DFT results

Crystal & Symmetry & Method & Result \\
\hline
CaVSiO5 & C2/c & r2SCAN+U & separation of the two highest valence bands in the VBM spin channel 0.07 eV \\
ordered Ba3AsSe0.5S0.5 & P21/c & r2SCAN+rVV10 & separation of the two highest valence bands in the VBM spin channel 0.03 eV \\
Sr2Mn2O5 & Cmmm & r2SCAN+U & separation of the two highest valence bands in the VBM spin channel 0.87 eV \\
Ni2Co(PO4)2 & P21 & r2SCAN+U & separation of the two highest valence bands in the VBM spin channel 0.20 eV \\
NiIrSe6 & P-1 & DFT-r2SCAN & separation of the two highest valence bands in the VBM spin channel 0.20 eV \\
RaEuBr4 & C2/c & r2SCAN+rVV10 & separation of the two highest valence bands in the VBM spin channel 0.00 eV \\
NaFeHfS3 & P-1 & DFT-r2SCAN & separation of the two highest valence bands in the VBM spin channel 0.19 eV \\
RhF5 & C2/c & r2SCAN+rVV10 & separation of the two highest valence bands in the VBM spin channel 0.00 eV \\
AgBi2F8 & C2/m & DFT-r2SCAN & separation of the two highest valence bands in the VBM spin channel 0.01 eV \\
Rb2CuCl3F & Amm2 & r2SCAN+rVV10 & separation of the two highest valence bands in the VBM spin channel 0.59 eV \\
Ba3Yb2MoO9 & P-3m1 & DFT-r2SCAN & separation of the two highest valence bands in the VBM spin channel 0.00 eV \\
Na3ScCr2Te6 & C2/m & r2SCAN+rVV10 & separation of the two highest valence bands in the VBM spin channel 0.00 eV \\
Mn3F10 & P-1 & r2SCAN+U & separation of the two highest valence bands in the VBM spin channel 1.37 eV \\
Cs2CeNp3O12 & R-3m & DFT-r2SCAN & separation of the two highest valence bands in the VBM spin channel 0.00 eV; ΔE to VB top of opposite spin 0.04 eV \\
Rb3U2O7 & Cmcm & r2SCAN+U & separation of the two highest valence bands in the VBM spin channel 0.00 eV; ΔE to VB top of opposite spin 0.86 eV \\
Fr2MnPo2 & Ibam & r2SCAN+rVV10 & separation of the two highest valence bands in the VBM spin channel 0.05 eV \\
C10H12Cl2CuO6 & C2/c & r2SCAN+rVV10 & separation of the two highest valence bands in the VBM spin channel 0.00 eV \\
Mn3GeBr8 & R-3m & r2SCAN+U+rVV10 & separation of the two highest valence bands in the VBM spin channel 0.07 eV \\
CuZnP2O7 & C2 & DFT-r2SCAN & separation of the two highest valence bands in the VBM spin channel 0.23 eV \\
Na2TcF6 & P-3m1 & DFT-r2SCAN & separation of the two highest valence bands in the VBM spin channel 0.00 eV \\
BaRhSbO6 & P312 & DFT-r2SCAN & separation of the two highest valence bands in the VBM spin channel 0.40 eV \\
Ni(N2H5)2(SO4)2 & P-1 & r2SCAN+U+rVV10 & separation of the two highest valence bands in the VBM spin channel 0.28 eV \\
β-MnTe2O5 & - & r2SCAN+U & separation of the two highest valence bands in the VBM spin channel 0.17 eV \\
Lu2MnS4 & Fd-3m & DFT-r2SCAN & separation of the two highest valence bands in the VBM spin channel 0.00 eV \\